Simulation summary

r2SCAN+rVV10 gives Fm-3m LaSe(100)/P63mc BeO(10-10) (remark: this method failed a lab check: work of separation) a work of separation per unit area of 1.20 J/m^2.

r2SCAN gives orthorhombic Ti3ZnB4 [Pmmm] a bulk elastic modulus of 201 GPa.

r2SCAN+rVV10 with HSE06 band edges gives P63/mmc LaSeF(10-10) on Fm-3m CaTe(100) a valence band discontinuity ΔE_v (positive if higher in LaSeF) of -1.10 eV and a conduction band discontinuity ΔE_c (positive if higher in LaSeF) of -0.676 eV.

r2SCAN+rVV10 with HSE06 band edges predicts that a Fm-3m Ag(110)/Ia-3 Lu2O3(110) Schottky contact (remark: this method failed a lab check: a barrier's change between two metals on one substrate) has an n-type Schottky barrier height of 2.53 eV and a p-type Schottky barrier height of 3.19 eV.

r2SCAN+rVV10 gives Ca2ScO3 [Immm] a DFT (r2SCAN+rVV10) work of adhesion to the magnesium (0001) surface of 1.30 J/m^2, a r2SCAN+rVV10 interfacial energy with Mg(0001) of 0.23 J/m^2 and a r2SCAN+rVV10 wetting ratio with Mg(0001) of 0.92.

r2SCAN+rVV10 with HSE06 band edges predicts that a film of P3121 Se(10-10) on Fm-3m NaF(100) has a valence band discontinuity ΔE_v (positive if higher in Se) of 3.28 eV and a conduction band discontinuity ΔE_c (positive if higher in Se) of -3.98 eV.

HSE06 + spin-orbit coupling gives In0.25Ga0.75As/In0.3125Al0.6875As0.5625Sb0.4375 on InP(001) a conduction band discontinuity ΔE_c (positive if higher in In0.3125Al0.6875As0.5625Sb0.4375) of 0.861 eV, a valence band discontinuity ΔE_v (positive if higher in In0.25Ga0.75As) of -0.0854 eV, a calculated bandgap of In0.25Ga0.75As of 0.609 eV and a calculated bandgap of In0.3125Al0.6875As0.5625Sb0.4375 of 1.38 eV.

HSE06 + spin-orbit coupling predicts that a GaAs0.8125P0.125Sb0.0625/AlGaAs (Al content 93.75%) heterostructure (substrate: GaAs(001)) has a conduction band discontinuity ΔE_c (positive if higher in Al0.9375Ga0.0625As) of 0.112 eV, a valence band discontinuity ΔE_v (positive if higher in GaAs0.8125P0.125Sb0.0625) of 0.602 eV, a calculated bandgap of GaAs0.8125P0.125Sb0.0625 of 1.25 eV and a calculated bandgap of Al0.9375Ga0.0625As of 1.97 eV.